Simulation summary

[optB88-vdW] AlSr, (11-20) slab, thickness ≈ 9 Å: workfunction = 3.34 eV
[HSE] BaGa₂Ni₃ in P-1, no. 2: calculated VBM–CBM gap = 0.00 eV
[r²SCAN] HfO₄Zr₇ in Cm, no. 8: E_f = -1.96 eV atom⁻¹
[mBEEF] V3PdN in R-3m: DOS within ~0.4 eV of E_F = 0.951 states/eV per atom
[HSEsol] CNTi₃Zn in P-3m1, no. 164: DOS within ~0.4 eV of E_F = 0.305 states/eV per atom
[r²SCAN] CaGaRhY in Amm2, no. 38, Pb incorporated on the Ga sublattice, 25% Pb-doped: unit-cell edge length a = 3.991 Å, cell parameter along the b axis = 4.150 Å, unit cell dimension c = 11.55 Å, average distance from the dopant site to its 2 nearest neighbors = 2.802 Å, relative change in mean atomic volume = 2.806 %
[HSE] Al4PAs3 in P3m1: E_f = -0.64 eV atom⁻¹
[r²SCAN+rVV10] La₄STe₃ in R-3m, no. 166: DOS within ~0.4 eV of E_F = 0.599 states/eV per atom
[HISS] HfMoO₄ in I4₁/amd, no. 141, (1 1 0) surface plane, film thickness 5.3 Å (remark: doubtful: it includes the strain energy of another functional's geometry): surface energy σ = 1.99 J m⁻²
[WC] CGe₃ in Pmmn, no. 59: DOS within ~0.4 eV of E_F = 0.076 states/eV per atom
[mBEEF] m-HfO₂, (1 0 0) surface plane, film thickness 10.0 Å (remark: doubtful: it includes the strain energy of another functional's geometry): surface energy σ = 1.68 J m⁻²
[HSE] Al₃C₄Y₅ in P4/mbm, no. 127, B incorporated on the C sublattice (next to 2 Al), 6.25% B-doped: DOS within ~0.4 eV of E_F = 0.214 states/eV per atom